[optB88-vdW//rev-vdW-DF2] the reaction CH2C(CH2)NCHCHN* → CH2C(CH2)N* + CHCHN* on Al-terminated NiAl(100) (remark: not checked against measurements): surface reaction energy ΔE, each adsorbate in its own cell = -1.66 eV
[RPBE//r2SCAN+rVV10] α-quartz SiO2(10-10) with 7.6 vicinal silanols per nm², etch step (*O)3Si(OH) + HF(g) + NH3(g) → (*O)3SiF + H2O(g) + NH3(g) (HF replacing OH, with NH3 as the proton's relay), computational cell spanning 1.31 nm² in the surface plane (remark: not checked against measurements): E_rxn (non-interacting products minus non-interacting reactants) = -0.05 eV, reaction energy from separated reactants to adsorbed products = -0.63 eV, energy to remove the two co-adsorbed product molecules to the gas phase = 0.58 eV
[HSE06-D3(BJ)//r2SCAN+rVV10] hydroxylated rutile-SnO2(110) carrying 4.7 terminal OH nm⁻² and 4.7 bridging OH nm⁻², reaction O-H* + WF6 → O-WF5* + HF (first ligand exchange), cell cross-section 1.29 nm² parallel to the surface (remark: not checked against measurements; sensitive to the slab's thickness): reaction energy with both reactants and products at infinite separation = -0.35 eV, E(separated products, best site found) − E(separated reactants) = -0.69 eV, reaction energy from separated reactants to adsorbed products, before desorption = -0.96 eV, E_des (product) = 0.61 eV
[r2SCAN+rVV10] a-In2O3, reaction In-O + NH3 → In-NH2 + H-O of one molecule with one In-O bond, one representative scissile bond (2.16 Å), attacked In centre bound to 6 O, leaving-group O bound to 4 In at 100°, 110° and 127° to the scissile bond (remark: this method missed its lab check on reaction energies; a learned potential made the glass; other bonds change too; the search is unsure in glasses with a metal): energy of reaction from the separated gas molecule and glass, negative when energetically favored = 1.91 eV
[optB88-vdW//rev-vdW-DF2] bond scission of adsorbed CHOH that gives HCO* and H* on iridium (100) (remark: not checked against measurements): surface reaction energy ΔE, each adsorbate in its own cell = -0.52 eV
[r2SCAN+rVV10//rev-vdW-DF2] splitting of surface-bound H2O into surface-bound OH and H on the ruthenium (10-15) surface already carrying 1.8 ethylcyclopentadienyl ligands per square nanometer, 1.69 nm² of surface per periodic cell (remark: not checked against measurements): surface reaction energy ΔE, each adsorbate in its own cell = -1.02 eV
[r2SCAN+rVV10//rev-vdW-DF2] reaction Zr(N(CH3)2)3(Cp)* → Zr(N(CH3)2)3* + (Cp)* on Al-terminated D023-ZrAl3(110) (remark: this method puts whole depositions too far uphill): surface reaction energy ΔE, each adsorbate in its own cell = -0.68 eV
[rev-vdW-DF2//r2SCAN+rVV10] hydrogen-terminated silicon (110) with one Si-H bond per top-layer atom, etch step (*Si)(*SiH)SiBr2 + Br2(g) → (*Si)SiBr3 + *SiHBr (Br2 breaking the Si-Si chain bond; once the site has reacted with 1 HBr), computational cell spanning 1.25 nm² in the surface plane (remark: not checked against measurements; a ligand bridges two atoms, which the equation doesn't show): ΔE (separated reactants → product) = -0.15 eV
[rev-vdW-DF2] reaction HfH(NH2)CpCl2* → HfHCpCl2* + NH2* on Hf/N-terminated HfN(100) (remark: this method puts whole depositions too far uphill): surface reaction energy ΔE, each adsorbate in its own cell = 0.21 eV
[r2SCAN+rVV10//rev-vdW-DF2] reaction WF6* + Zn* → WF5* + ZnF* on the W(110) surface (remark: this method puts whole depositions too far uphill; an adsorbed state has a lower form, perhaps behind a barrier): surface reaction energy ΔE, each adsorbate in its own cell = -1.86 eV
[rev-vdW-DF2] elementary step Ti(CH3)* → Ti* + CH3* on the Si/Ti-terminated Ti5Si3(0001) slab (remark: this method puts whole depositions too far uphill; the program warned about an electronic state): surface reaction energy ΔE, each adsorbate in its own cell = -0.56 eV
[RPBE//rev-vdW-DF2] the reaction SiFI3* → SiFI2* + I* on Si-terminated HfSi(210) (axes b < c < a) (remark: not checked against measurements; an adsorbate has partly split): surface reaction energy ΔE, each adsorbate in its own cell = -0.81 eV
[optB88-vdW//rev-vdW-DF2] HCHO* → CH2* + O* on η2-CuAl(001) (Al/Cu-terminated, axis convention b < c < a) (remark: not checked against measurements): surface reaction energy ΔE, each adsorbate in its own cell = -0.91 eV
[rev-vdW-DF2 on r2SCAN+rVV10 geometries] a-MgSiO3, reaction Mg-O + NH3 → Mg-NH2 + H-O of one molecule with one Mg-O bond, lowest identified by screening such bonds (remark: the same calculation in r2SCAN+rVV10 missed its lab check on reaction energies; a learned potential made the glass; the search is unsure in glasses with a metal; the attacked bond doesn't fully break): energy of reaction from the separated gas molecule and glass, negative when energetically favored = -0.48 eV
[r2SCAN+rVV10] amorphous Si3N4 with 4.3 NH2 and 4.3 NH per nm², etch step (*N)2Si(OH)2 + H2O(g) + H2O(g) → (*N)Si(OH)3 + *NH + H2O(g) (H2O breaking the Si-N back bond, with a second H2O as the proton's relay; once the site has reacted with 1 H2O), at the Si that starts bonded to O at 1.65, O at 1.66, N at 1.74 and N at 1.74 Å, whose 1.74 Å bond breaks, 1.16 nm² cell (remark: not checked against measurements; its edge-sharing tetrahedra may be unusually reactive; one patch of a glass that a learned potential made; one site of one small amorphous model; the surface is metastable, as it has a lower form): E_rxn (non-interacting products minus non-interacting reactants) = -0.36 eV, reaction energy from separated reactants to adsorbed products = -0.76 eV
[r2SCAN+rVV10//rev-vdW-DF2] SiClF3* → SiF3* + Cl* step on ZrSi2(021) with Si termination and axes c < a < b (remark: not checked against measurements): surface reaction energy ΔE, each adsorbate in its own cell = -1.60 eV
[RPBE//rev-vdW-DF2] the reaction SiH2OC(CH3)(CHC(CH3)(O))* → SiHOC(CH3)(CHC(CH3)(O))* + H* on Rh(100) (remark: not checked against measurements): surface reaction energy ΔE, each adsorbate in its own cell = -0.86 eV
[RPBE//r2SCAN+rVV10] otherwise Cl-covered Si(001)-2×1, reaction SnCl2(g) → SnCl2* (addition to dangling bonds; the Sn atom bridges the two sites) at the two atoms of one dimer (bare Ge and bare Ge), 2.36 nm² cell (remark: not checked against measurements): product energy relative to the isolated reactants = 0.07 eV
[optB88-vdW//rev-vdW-DF2] reaction Si3H8* → SiH3SiH2SiH2* + H* on Si-terminated IrSi(011) (axes b < a < c) precovered with 2.5 CH2CHCH2 per nm², 1.57 nm² of surface per periodic cell (remark: not checked against measurements; it may split as it lands; the layer rearranges into a higher form than its reference, and a lower one may exist; an adsorbate has partly split; an adsorbed state may be short-lived): surface reaction energy ΔE, each adsorbate in its own cell = -1.19 eV
[RPBE//r2SCAN+rVV10] otherwise hydrogen-terminated Ge(110) surface, reaction GeCl3* + H* → GeCl2* + HCl(g) (elimination from an adsorbed fragment; the group's Cl leaves with the other site's H) at two bonded surface atoms (Ge-GeCl3 and Ge-H), cell cross-section 1.36 nm² parallel to the surface (remark: not checked against measurements): ΔE_rxn (separated products) = 1.38 eV, ΔEr to the adsorbed product state, prior to desorption = 1.45 eV, E_des (product) = -0.07 eV
[optB88-vdW//rev-vdW-DF2] loss of one I atom from adsorbed SiHI2 to the surface, forming SiHI* and I*, on Si-terminated Mo5Si3(110) (remark: not checked against measurements): surface reaction energy ΔE, each adsorbate in its own cell = -0.58 eV
[r2SCAN+rVV10] fluorinated monoclinic ZrO2(-111), with 18.0 F per nm², ligand transfer F* + SiBr4 → Br* + SiFBr3, which hands Br to a top Zr atom (originally bonded to 5 F and 3 O), 1.33 nm² cell (remark: not checked against measurements; the product has a lower form; the starting site has a lower form; the surface is metastable, as it has a lower form): energy of the separated products relative to the separated reactants = 0.63 eV, reaction energy of the product desorption step = 0.82 eV
[rev-vdW-DF2] reaction SiH2I2* → SiH2I* + I* on Ru/Si-terminated CsCl-type RuSi(110) precovered with 14.4 Si per nm², 0.97 nm² of surface per periodic cell (remark: not checked against measurements; the surface itself rearranges): surface reaction energy ΔE, each adsorbate in its own cell = -0.68 eV
[rev-vdW-DF2 on r2SCAN+rVV10 geometries] amorphous Si2N2O, reaction Si-N + H2S → Si-SH + H-N of one molecule with one Si-N bond, lowest found in a search over such bonds (remark: the same calculation in r2SCAN+rVV10 missed its lab check on reaction energies; a learned potential made the glass): energy of reaction from the separated gas molecule and glass, negative when energetically favored = -0.54 eV